DFT results

r2SCAN on HSE06 geometries predicts that an Al-for-Hf substitution complexed with an Al-for-Hf substitution in o-hafnium dioxide (Pca21) (charge -1, spin 1/2, about C1 symmetry, nucleus: O with 1 Al at 2.03 Å, 2 Hf at 2.05 to 2.16 Å and 1 O at 2.23 Å, 2.23 Å from the atom with the most spin) (remark: this charge is never the stable one; the electron may be partly the host's own) has a ¹⁷O NQCC of -2.91 MHz and a local spin population from Voronoi analysis of 0.252 electrons.

HSE06 gives an O vacancy near the interface of amorphous Y2O3 on amorphous SiO2 (3.7 Å into the amorphous Y2O3 from interface 1, at a site bonded to 3 Y) (remark: one site in one model) a total spin magnetic moment (q = +1) of 1 μ_B, a nearest Y–Y spacing across the vacancy for q = +1 of 3.78 Å and a largest Hirshfeld atomic magnetic moment, on Y, in charge state +1 of 0.23 μ_B.

a collision-limit estimate on r2SCAN-D4//PBE0-D3(BJ) predicts that the gas-phase reaction HfMe(OMe)3 → Hf(OMe)3 + Me (remark: not checked against measurements) has a common logarithm of an upper bound on the high-pressure-limit rate constant in s⁻¹ at 200 °C of -14.2, a common logarithm of an upper bound on the high-pressure-limit rate constant in s⁻¹ at 300 °C of -8.4 and a common logarithm of an upper bound on the high-pressure-limit rate constant in s⁻¹ at 400 °C of -4.4.

r²SCAN gives an O atom (bonded to 4 Zn; 4.00 Å from the defect) at an O vacancy holding one H (charge +1; as H on metal; the missing O was bonded to 5 Zn; nearest metals Zn at 1.9 Å, Zn at 2.3 Å, Zn at 2.3 Å, Zn at 2.4 Å and Zn at 2.7 Å) in amorphous Ga-Zn oxide (Ga:Zn = 1:5) (remark: such values missed their lab check; a learned potential made the glass) a C_Q(¹⁷O) of 1.88 MHz and an electric field gradient asymmetry parameter of 0.47.

r2SCAN+rVV10//rev-vdW-DF2 predicts that CHCHCH adsorbed on Al/Cu-terminated η2-CuAl(001) (axes b < c < a) (remark: the same calculation in rev-vdW-DF2 missed its lab check) has a formation energy ΔEf with respect to gaseous CH4 and H2 of 3.64 eV.

HSE06 on r2SCAN geometries predicts that an In atom (bonded to 6 O; to 5 O without the defect; 2.69 Å from the defect) at interstitial H (charge -1; as a hydroxyl; nearest metals Zn at 2.5 Å, In at 2.5 Å, In at 2.7 Å, In at 2.8 Å and In at 3.0 Å) in amorphous In-Ga-Zn-O (In:Ga:Zn = 4:1:1) (remark: such values missed their lab check, which had only other elements; a learned potential made the glass; metals trap two of the electrons, and in HSE06 such forms are almost never as stable as charge +1; includes a lasting rearrangement of the glass) has a ¹¹⁵In quadrupole coupling C_Q (eQV_zz/h) of -170 MHz.

HISS predicts that Al replacing Si near the interface of Si3N4 on the polar Al0.25Ga0.75N surfaces (1.7 Å inside a-Si3N4, from interface 1, the metal face (0001) of Al0.25Ga0.75N against Si3N4, at a 4-fold N-coordinated site) (remark: one site in one model; the glass itself may hold the carrier; involves a charge at which the stack's own anions bond to each other; the same calculation in HSE06 missed its lab check) has a thermodynamic charge transition level ε(+1/0) referenced to the Al0.25Ga0.75N valence band maximum of 0.87 eV.

PBE0-D3(BJ)/SMD//B3LYP-D4 predicts that Zn–O bond scission in Zn(OH)(H2O)2–OZn(OH)(H2O)2 by the HF2⁻ ion in water (cluster model of In-, Ga-, Zn- or Sn-based oxides like IGZO or ITO) (3 added explicit waters, c(etchant) = 1 mol/L, via initial addition of the new group to the metal) (remark: this method missed its lab check; the change with temperature is unreliable; the metal has fewer neighbors than in many solids, so may react far more easily than its film; the metal may hold too few waters; ωB97M-V's barriers on metals are below measured ones; forms with a further bridge, which can be much lower, were left out) has a log₁₀(k_TST/s⁻¹) per bond (80 °C, [etchant] = 1 M) of 5.1.